DFT results

| Compound | Symmetry | System | observed | Method | Remark | Electron effective mass m* [m_e] |
|---|---|---|---|---|---|---|
| Li₉P₂N | R3̄m | +3% biaxial strain in the (10-10) plane, other dimensions held | - | optB86b-vdW | - | 0.39 |
| Li₈ZrO₆ | R3̄ | at 9 GPa | - | DFT-PBEsol | doubtful | 1.76 |
| Cs₂Pb₂Cl₃Br₃ | P4̄m2 | - | - | DFT-PBE | - | 0.26 |
| Al3BP4 | R3m | - | - | DFT-PBEsol | - | 0.34 |
| Al2GaP2As | P3m1 | +3% biaxial strain in the (10-10) plane | - | DFT (LDA) | - | 0.39 |
| Mg2Zn3O5 | C2/m | +1.5% shear strain between [010] and [100] | - | DFT-PBE | - | 0.24 |
| As₂Se₃ | C2/m | +2% uniaxial strain along [001], other dimensions held | unstrained As2Se3 (phase not stated): electron mass = 0.36 m_e | DFT (LDA) | - | 0.21 |
| ordered Ge₁.₅Si₁.₅N₄ | C2 | -1.2% uniaxial strain along [001] | - | DFT-PBE | - | 0.42 |